Calculated properties

ilmenite-type LiNbO3 [R-3], Ga substituting for Li, 1 in 8
functional: HSE06
lattice constant a: 5.246 Å
lattice constant c: 14.66 Å
mean distance from the doped site to its 6 nearest neighbours: 2.402 Å
change in volume per atom: 4.520 %